With r2SCAN+SOC, we obtain for tetragonal DyOCl (remark: doubtful: the run may have ended in a false, metastable or unconverged electronic or spin state) a magnitude of the largest atomic orbital magnetic moment of 0.802 μ_B.
With rVV10+SOC, we obtain for a freestanding sheet of Ag₂RuBr₆ in R3̄, #148 (1 layer) (remark: doubtful: the k-mesh, or the interpolation on it, may be too coarse) a magnitude of the largest atomic orbital magnetic moment of 0.316 μ_B.
With HSE06+SOC, we obtain for the point defect Pd_{Al} in zinc-blende AlP (1 in 27) a magnitude of the largest atomic orbital magnetic moment of 0.065 μ_B.
Calculations on P substituting for O (site 2 of 4) in Bi2Al4O9 in Pbam (1 in 18) with PBEsol+SOC (remark: doubtful) yield a magnitude of the largest atomic orbital magnetic moment of 0.003 μ_B.
With r2SCAN+SOC, we obtain for W substituting for Al in MnAl in Pm-3m (25% W) a magnitude of the largest atomic orbital magnetic moment of 0.028 μ_B.
With PBEsol+SOC, we obtain for the (112̄0) surface of LiDySe₂ in R3̄m, #166 (4.0 Å film) (remark: doubtful: differences from other cells or methods may come from unequal k-meshes, smearings or other settings) a magnitude of the largest atomic orbital magnetic moment of 2.654 μ_B.
With r2SCAN+SOC, we obtain for the (112̄0) surface of RbSmSe₂ in R3̄m, #166 (4.3 Å film) (remark: doubtful: the cells may be in different spin or electronic states, so their differences needn't come from the stated change) a magnitude of the largest atomic orbital magnetic moment of 0.621 μ_B.